Calculated properties

InSbNb₂O₈ (No. 5) / MACE-MPA-0 (machine-learned potential) / formation energy from the elements -2.20 eV atom⁻¹
InAl3P2Sb2 (C2) / PBEsol / bulk modulus B 65 GPa
Pd-In compound Pd₂In₃ (No. 164) / HSE06 / electronic DOS in a window of about ±0.4 eV centered on the Fermi energy 0.233 states/eV per atom
SrYAuSe₃ (strontium yttrium gold selenide) (No. 11), (010) slab, thickness t = 6.1 Å / r2SCAN+D3(BJ) / valence band maximum below the vacuum level 4.58 eV
YCo2Zn (R3m) / SevenNet-l3i5 (machine-learned potential) / bulk modulus B 108 GPa
Au2Cu (I4/mmm), Pd substituting for Au, 1 in 18 / PBEsol / substitution energy E_sub -0.41 eV
Ge11Si (P-4m2), neutral Si vacancy, 48-atom cell, Ge-rich / PET-OMat-S (machine-learned potential) / defect formation energy 2.34 eV
W3Se2Te4 (P3m1) / r2SCAN / theoretical largest spacing between adjacent energy levels near the Fermi level 0.419 eV / theoretical highest occupied to lowest unoccupied eigenvalue gap 0.419 eV
Au-Ag-Sn compound Au₂Ag₇Sn₃ (No. 38), Al_Sn defect (next to 6 Ag and 6 Sn), substitution level 1/9 / r2SCAN / unit-cell edge length a 9.585 Å / lattice parameter b 3.038 Å / length of lattice vector c 15.82 Å / mean distance between the dopant and its 12 nearest neighbours 3.001 Å / relative variation of the volume per atom -1.577 %
GeBi2Te4 (R-3m), P substituting for Bi, 1 in 8 / HSE06 / theoretical largest spacing between adjacent energy levels near the Fermi level 0.864 eV / theoretical highest occupied to lowest unoccupied eigenvalue gap 0.864 eV; vs lab value: undoped GeBi2Te4 (R-3m): band gap = 0.18 eV
Sr₃Al₂P₄ (strontium aluminum phosphide) (No. 15), Ti_Al defect, 12.5% Ti substitution / PBEsol+DMFT / max. long-lived d moment (PM state) 0.860 μ_B / largest unscreened (instantaneous) d-shell local moment 1.629 μ_B
gamma-CsPbI3 (Pnma) / PBEsol / theoretical bandgap 2.38 eV
Ra₂LuMoO₆ (radium lutetium molybdenum oxide) (No. 225), (110) slab, thickness t = 11.8 Å / r2SCAN / nearest-neighbor distance averaged over all atoms 2.159 Å / distance between the top and bottom atomic planes of the slab 11.37 Å / separation of the closest pair of atoms 1.778 Å
Sr₂Cu₂CoO₂S₂ (No. 139), Zn_Cu defect, substitution level 1/8 / PBEsol / unit-cell edge length a 3.811 Å / length of lattice vector c 18.88 Å / mean distance between the dopant and its 4 nearest neighbours 2.363 Å / relative variation of the volume per atom 1.959 %
Pt₃NiSe₈ (platinum nickel selenide) (No. 166), Au_Pt defect, substitution level 1/12 / HSE06 / electronic DOS in a window of about ±0.4 eV centered on the Fermi energy 0.195 states/eV per atom
LiSrAs (lithium strontium arsenide) (No. 62) / PBEsol / formation energy from the elements -1.04 eV atom⁻¹